Simulation summary

Si(100)-(2×1) slab fully F-capped at the dimers, one F per dimer atom, etch step (*Si)SiF3 + F2(g) → *SiF + SiF4(g) (F2 breaking the last Si-Si back bond; once the site has reacted with 2 F2), surface area of 1.18 nm² per cell | r²SCAN+rVV10 | zero-point correction to the reaction energy (from the separated reactants to the separated products) 0.06 eV